Simulation summary

1. ZrAgGe (I4/mmm): PBEsol mean atomic volume 17.9 Å^3/atom
2. C16H11BrO (P2_1/c), at 0.5 gigapascals: HSE06+D3 lattice parameter a 9.037 Å, cell length b 8.013 Å, lattice parameter c 17.41 Å, density ρ 1.688 g/cm^3, mean NN distance 1.176 Å, smallest first-neighbour distance of oxygen 1.214 Å
3. Co4CuAl5 (P4/mmm): PBEsol C33 255.3 GPa, C44 139.8 GPa, VRH Poisson's ratio 0.244, isotropic aggregate VP 7.204 km s⁻¹, shear sound speed (polycrystalline) 4.190 km s⁻¹, Debye temperature ΘD from the average sound velocity 612.1 K
4. Cu2GeS3 (Cm), Imm2 order: PET-OMat-S (machine-learned potential) mean atomic volume 18.8 Å^3/atom
5. C10HgMn2O10 (P-1), +3% biaxial strain in the (010) plane: rVV10 lowest zone-center optical phonon frequency (negative if imaginary) 42.35 cm⁻¹
6. wurtsalt ZnZrN2: r²SCAN calculated band gap 2.48 eV
7. FeNi5 (P4/mmm), biaxial ε∥ = +3%, (001) plane: PBEsol magnetic moment per atom 0.95 μB per atom
8. MgCd2ZnS4 (P-42m): PBEsol ΔEf -0.86 eV per atom